Simulation summary

[PBEsol + non-self-consistent spin-orbit coupling on rescaled r²SCAN geometries] Ir (space group Fm-3m), free-standing 1.77 nm thick (110) film, 13 atomic layers, 300 K, current along [001] (remark: not checked against measurements): conductance per unit width in the ballistic limit (Fermi energy shifted by -0.2 eV) = 23.7 G₀/nm, conductance per unit width in the ballistic limit (Fermi energy shifted by -0.1 eV) = 22.9 G₀/nm, conductance per unit width in the ballistic limit (Fermi energy shifted by +0.1 eV) = 22.6 G₀/nm, conductance per unit width in the ballistic limit (Fermi energy shifted by +0.2 eV) = 22.5 G₀/nm
[B3LYP-D4/C-PCM with 12 explicit outer waters] aqueous [NbOCl2(OH)3]²⁻ ion, singlet octahedral complex: average niobium–chlorine bond length = 2.748 Å, ⟨r(Nb–O_oxo)⟩ = 1.753 Å, average Nb–O(hydroxide) bond length = 1.972 Å, number of hydrogen bonds donated to outer-sphere water molecules = 2, number of hydrogen bonds accepted from outer-sphere water molecules = 10
[r²SCAN+rVV10] clean Si(100)-p(2×2) with buckled dimers, band of the symmetric C-H stretch of CH2 bonded to C and N (the higher in wavenumber of 2 such; one mode per cell) at the reacting site after the step Hf(NEtMe)4 → Hf(NEtMe)3* + NEtMe*, A_cell = 1.2 nm² (remark: the product may have lower forms): harm. freq. = 2971 cm^-1, 0→1 transition wavenumber (Morse oscillator estimate) = 2833 cm^-1, vibrational wavenumber in the harmonic approximation with hydrogen exchanged for deuterium = 2163 cm^-1
[LAK on r²SCAN geometries] a-InGaZnO4 obtained at a quenching rate of 3 K ps⁻¹, O atom (bonded to 1 Ga and 2 Zn; 2.76 Å from the defect) at interstitial H (charge -1; as H on metal; nearest metals Ga at 1.6 Å, In at 2.1 Å, Zn at 2.6 Å, Zn at 3.2 Å and Zn at 3.3 Å) (remark: such values missed their lab check; a learned potential made the glass; usually not the lowest form at this charge; includes a lasting rearrangement of the glass): ¹⁷O quadrupolar coupling constant C_Q = 4.96 MHz
[HSE06 on r²SCAN geometries] amorphous phase of In-Ga-Zn-O with 10:1:1 cation stoichiometry, H atom (neighbours In at 1.90 Å (which has 4 O), In at 2.12 Å (5 O); nearest O at 2.78 and 2.99 Å) at an O vacancy holding one H (charge +1; as H on metal; the missing O was bonded to 3 In; nearest metals In at 2.1 Å, In at 2.2 Å, In at 2.3 Å, In at 3.5 Å and In at 3.8 Å) (remark: such values missed their lab check, which had only other elements; a learned potential made the glass): ²H quadrupole coupling constant C_Q = 0.044 MHz, EFG asymmetry parameter η = 0.36
[hybrid DFT (HSE06)] AlN, vacant nitrogen site (Va_N), charge +2, spin 1/2, about C3v symmetry, nucleus: Al with 4 N at 1.86 to 1.93 Å, 5.1 Å from the atom with the most spin, mean of 3 alike (remark: the isotropic part lacks core polarization): ²⁷Al principal hyperfine constant A_ii (smallest in magnitude) = 2.36 MHz, aluminum-27 A-tensor principal value ranked second by magnitude = 2.48 MHz, largest-magnitude principal value of the ²⁷Al hyperfine tensor = 3.69 MHz
[ωB97M-V//ωB97X-D3(BJ)] pre-reactive complex of the abstraction TiBr4 + H → TiBr3 + HBr in the gas phase, doublet state (remark: not checked against measurements): enthalpy at 298 K with respect to the infinitely separated reactants = 1.6 kJ mol⁻¹
[PBE0-D3(BJ)//ωB97X-D3(BJ)] SiH⁺ formation from gas-phase SiHBr (e⁻ + SiHBr → SiH⁺ + Br + 2e⁻) (remark: not checked against measurements): 0 K thermochemical limit for the reaction = 11.83 eV
[RPBE + Boltzmann transport] AlCTa2 MAX phase (space group P6_3/mmc) (remark: the same calculation in r2SCAN missed its lab check): electrical resistivity due to phonon scattering at 373 K, current along a = 14.3 μΩ cm, electron-phonon resistivity at 373 K along [001] = 69.6 μΩ cm, phonon-limited electrical resistivity at 373 K, averaged over directions = 19.4 μΩ cm
[B2GP-PLYP-D3(BJ)//ωB97X-D3(BJ)] dissociative ionization of gaseous TeS by electron impact to form Te⁺ + S + 2 e⁻ (remark: not checked against measurements): 0 K thermochemical limit for the reaction = 12.11 eV
[r²SCAN+rVV10] N dangling bond bonded to three Ga in the Al2SiO5/GaN(0001) interfacial region, 1.1 Å into the GaN from interface 2, the N face, (000-1), of GaN against Al2SiO5, total charge 0, reaction: N• + H2 → N-H + H (remark: one path at one site in one model; a doubtful saddle; no saddle lies above both ends; the released atom ends up bonded, not free; not checked against measurements): apparent activation energy relative to the separated neutral dangling bond and gas-phase H2 = 0.56 eV
[PBEsol + Landauer transport] Ta segregated at the fcc Cu Σ5 (310)[001] symmetric tilt GB, occupying Cu lattice sites, 4.95 solutes per nm² (remark: the same calculation in r2SCAN missed its lab check on pure metals' clean boundaries; may not be converged): solute-induced increase in specific grain boundary resistance = 0.59 fΩ m², resistance-area product = 0.741 fΩ m², mean reflection coefficient for electrons = 46.0 %, conductance per area from the Landauer formula = 0.6200 ×10¹⁵ S/m²